According to DFT-r2SCAN, AlAuO₆W (space group No. 57) has a crystallographic density Dx of 7.28 g cm⁻³, a ΔE vs. competing phases of 63 meV atom⁻¹ and an E_coh of 5.48 eV atom⁻¹.

At the DFT-r2SCAN level, Sc₄Si (space group No. 87) shows a crystallographic density Dx of 3.13 g cm⁻³, a ΔE vs. competing phases of 180 meV atom⁻¹, an E_coh of 4.41 eV atom⁻¹ and a density of states at the Fermi energy of 1.12 per eV per atom.